r²SCAN+U run on Mg₀.₇₅Ni₀.₂₅TiO₃ [R3̄, no. 148], randomly mixed alloy finished: average first-neighbour Ni–O interatomic distance = 2.09 Å, average first-neighbour Mg–O interatomic distance = 2.10 Å
r²SCAN with HSE06 band edges run on aluminium nitride (AlN) [P4₂/mnm, no. 136], interstitial aluminum (Alᵢ) finished: no-phonon line energy for hole trapping by the defect in charge state +2 = 3.75 eV, Franck–Condon shift for hole capture at charge +2 = 1.46 eV, avg. phonon energy (h⁺ capture at q = +2) = 67 meV, lower bound on the Huang–Rhys factor S for hole capture in charge state +2 = 21.7, classical barrier for nonradiative hole capture in charge state +2 = 0.90 eV, PL peak position for radiative hole capture by the +2 charge state = 2.29 eV
r²SCAN with HSE06 band edges run on ZnBe3Te4 [P-43m], Zn on Te's site, in the growth that favours it most finished: E_form (EF at midgap) = 3.49 eV
r²SCAN run on SrMg₂MnN₄ [Pmn2₁, no. 31], (110) face, top layer Sr, then N finished: Δz of surface Sr (positive away from the slab center) = 0.14 Å
r²SCAN+rVV10 with HSE06 band edges run on double perovskite Cs₂NaErCl₆, vacant chlorine site (Va(Cl)) finished: PL FWHM (300 K, hole capture, initial charge 0) = 0.58 eV
r²SCAN run on BiTiTaO6 [P-31c], (10-10) surface, ending in Ti (out of TiTa) over half a plane of O, half a plane of O, Ta (out of TiTa) and Bi2O4 finished: theoretical surface band gap = 2.12 eV
HSE run on Ag₂FeSnSe₄ [Pmn2₁, no. 31], (110) face, top layer FeSe, then Se, from the bulk band edges finished: VBM depth below vacuum = 5.69 eV
RPA+ on r²SCAN's orbitals run on potassium iodide (KI), neutral vacant iodine site (Va(I)), rock-salt, net charge 0, unpaired electrons: 1 (remark: this method missed its lab check) finished: defect formation energy (reference: ½ I2, isolated molecule) = 4.18 eV
r²SCAN run on V₂.₅W₂.₅Si₃ [I4/mcm, no. 140], randomly mixed alloy finished: cell volume per atom = 13.6 Å³ per atom
r²SCAN run on Zn₂SnSiAs₄ [I4̄, no. 82], (001) face, top layer half a layer of As, then ZnSi, from the bulk band edges finished: electron affinity = 4.42 eV
RPA+ on r²SCAN's orbitals run on zirconium(IV) silicate (ZrSiO₄), titanium hopping between interstitial positions, zircon-type, doubly positive, unpaired electrons: 2 (remark: this method missed its lab check) finished: migration barrier along [0 0 1] = 0.34 eV
r²SCAN run on NbAs [P-6m2] finished: first-neighbor distance r(Nb–As) = 2.63 Å
r²SCAN+rVV10 run on diantimony triselenide (Sb₂Se₃) [C2/m, no. 12], (100) face, top layer Se, then Sb, from the bulk band edges finished: electron affinity = 4.57 eV [measured: Sb2Se3 (Pnma): electron affinity 4.15 eV]
r²SCAN run on CdZn₇Se₈ [F4̄3m, no. 216] finished: cell volume per atom = 23.5 Å³ per atom
r²SCAN run on PdPtAgZn [P4mm, no. 99], (001) face, top layer Pd, then Zn finished: work function = 4.80 eV
r²SCAN+rVV10 run on ZrSnF₆ [P2/c, no. 13], (011) face, top layer F, then F and ZrF, from the bulk band edges finished: VBM depth below vacuum = 7.51 eV
RPA+ on HSE06's orbitals run on carborundum (SiC), diffusion of silicon-site sulfur via silicon vacancies, 4H, singly positive, unpaired electrons: 1 (remark: The program warned of lost_moment; this method missed its lab check) finished: E_mig (within the (0 0 1) plane) = 6.19 eV
r²SCAN run on K₄Mo₂O₆S₂·3H₂O [C2/c, no. 15], (001) face, top layer OH, then K finished: height of occupied surface states above the valence-band maximum (VBM) = 0.23 eV, mean tensile surface stress (τ11 + τ22)/2 = 0.5 N/m
r²SCAN+rVV10 run on Cs₃CeHo₂Te₆ [C2/m, no. 12], neutral vacant cesium site (Va(Cs)), under Cs-rich growth conditions, 2a site at x = 0, y = 0, z = 0 finished: formation energy before relaxation = 2.39 eV
r²SCAN+rVV10 run on CuMg₂InSe₄ [Cm, no. 8], (110) face, top layer Se, then Mg, Se and In, from the bulk band edges finished: electron affinity = 4.24 eV
HSE run on InLaO₃ [Ia3̄, no. 206], randomly mixed alloy (remark: The cell didn't keep the structure that is given, since its atoms moved up to 0.9 Å from their sites, so its values are those of a distorted form) finished: theoretical band gap = 3.44 eV
DD-RSH-CAM run on Na₃Tm₂InSe₆ [C2/m, no. 12], vacant selenium site (Va(Se)), 8j site at (0.24, 0.34, 0.73) (remark: further charges may be stable; 4f levels left out) finished: (2+/0) transition level above the valence band = 1.76 eV, (2+/0) transition level below the conduction band = 0.91 eV
r²SCAN with HSE06 band edges run on MgTe₂O₅ [Pbcn, no. 60], tellurium-on-magnesium antisite defect (Te(Mg)) finished: (1-/2-) double acceptor level above the valence band = 1.78 eV, (1-/2-) double acceptor level below the conduction band = 1.59 eV
DD-RSH-CAM run on YScSe₃ [C2/m, no. 12], magnesium-for-yttrium substitution (Mg(Y)) (remark: further charges may be stable) finished: (0/1-) acceptor level above the valence band = 0.06 eV, (0/1-) acceptor level below the conduction band = 1.64 eV
HSE run on anatase titanium(IV) oxide [I4₁/amd, no. 141], pair made of an yttrium-for-titanium substitution and a vacant oxygen site (Y(Ti)–Va(O)) (remark: Y_Ti–v_O(+1) is lower with its parts further apart) finished: (2+/1+) double donor level above the valence band = 0.74 eV, (2+/1+) double donor level below the conduction band = 2.90 eV
r²SCAN run on Sr2ScO3F [P4/nmm], (101) surface, ending in O (out of ScO) over Sc (out of ScO) and OF, from the bulk band edges finished: VBM depth below vacuum = 4.75 eV
r²SCAN run on Ca3AgAl3Ge2 [P-62m], (10-10) surface, ending in Ca over Ge finished: work function = 2.92 eV
r²SCAN run on Rh₂AuSn₄ [R3̄m, no. 166], (101̄1) face, top layer Sn, then Sn and Rh finished: work function = 4.43 eV
HSE run on CuAlTeS [Cc, no. 9], (111̄) face, top layer Te, then Al, Te and Al, from the bulk band edges finished: VBM depth below vacuum = 5.81 eV
r²SCAN+rVV10 with HSE06 band edges run on β-divanadium pentoxide, sulfur-for-oxygen substitution (S(O)), 2e Wyckoff site, (x, y, z) = (0.68, 0.25, 0.0) (remark: further charges may be stable) finished: (4+/2+) transition level above the valence band = 2.08 eV, (4+/2+) transition level below the conduction band = 0.81 eV, (2+/1+) double donor level above the valence band = 2.19 eV, (2+/1+) double donor level below the conduction band = 0.70 eV, (1+/0) donor level above the valence band = 2.36 eV, (1+/0) donor level below the conduction band = 0.53 eV
r²SCAN+U run on ZnInVF₆ [C2, no. 5], (100) face, top layer half a layer of F, then half a layer of F and F finished: theoretical surface band gap = 1.51 eV
HSE run on HgCd4Se5 [R3m], (01-120) surface, ending in HgCd4Se5 over HgCd4Se5, from the bulk band edges finished: electron affinity = 5.07 eV